DFT results

Q: What does GFN1-xTB (tight binding) give for ordered Ga0.25Al0.75P0.75As0.25 (R3m) (under uniaxial strain of +2.4% in the [0001] direction)?
A: The average volume per atom is 22.0 Å^3/atom.

Task: estimate the PET-MAD-S 1.6 (machine-learned potential) result for Ta3NbO10 (Pm) (+3.6% biaxial strain in the (001) plane).
Answer: average volume per atom 19.1 Å^3/atom

Q: What does DFT-LDA give for monoclinic Li2ZrO3 (C2/c)?
A: The average volume per atom is 9.7 Å^3/atom.

Q: What does CHGNet 0.3.0+D3(BJ) (machine-learned potential) give for Cd4ZnTe5 (Imm2) (-1.5% biaxial strain in the (001) plane)?
A: The average volume per atom is 33.2 Å^3/atom.

Task: estimate the GFN1-xTB (tight binding) result for SbAl5P3As3 (Cm).
Answer: average volume per atom 20.4 Å^3/atom

Q: What does DFT (PBE) give for GaO8ScTa2 (Imm2) (P = 2.5 GPa)?
A: The average volume per atom is 11.6 Å^3/atom.

Q: What does r2SCAN meta-GGA give for BaCdF4 (R-3m)?
A: The average volume per atom is 16.5 Å^3/atom.

Task: estimate the DFT (PBE) result for MoTaW6 (P2/m) ((001) plane strained biaxially by +2%).
Answer: average volume per atom 16.6 Å^3/atom